Simulation summary

Calculations on an O atom (bonded to 1 In, 1 Ga and 2 Zn at 1.91 to 2.09 Å) in underdense amorphous InGaZnO₄ of density 5.53 g/cm³ (undefected host, quenched structure no. 4) with LAK on r²SCAN geometries (remark: such values missed their lab check; a learned potential made the glass) yield a ¹⁷O quadrupole coupling C_Q (eQV_zz/h) of 2.15 MHz.